Simulation summary

NH₂NH(ads) on F-precovered Ir(111) with an F areal density of 7.8 × 10^14 cm⁻², 1.03 nm² cell
functional: rev-vdW-DF2
shortest bond from adsorbate N to surface Ir: 2.10 Å
N-H bond length within the adsorbate: 1.04 Å
N-N bond length within the adsorbate: 1.44 Å